In the lab, YSe (Fm-3m) shows a band gap of 0 eV (a metal, no gap). With PBEsol, we obtain for rock-salt yttrium monoselenide a theoretical band-gap energy of 0.00 eV.
With HSE06, we obtain for triclinic tungsten thiotetrachloride (WSCl4) in P-1, #2 a theoretical smallest direct gap of 2.75 eV.
With r²SCAN+rVV10, we obtain for triclinic thallium dihydrogen phosphite (TlH2PO3) in P1, #1 a ρ_calc of 4.96 g cm⁻³ and a cohesive energy of 4.16 eV/atom.
With r²SCAN+rVV10, we obtain for triclinic Al4Te3SBr4 in P1, #1 a volume per atom of 31.6 Å^3/atom.